hybrid DFT (HSE06) gives Ga2AsP (100) [zincblende (110)] covered by ZnSe (110), lattice match 3 (remark: this method missed its lab check) a valence offset (film less substrate) of -0.86 eV and a conduction offset (film less substrate) of -0.28 eV.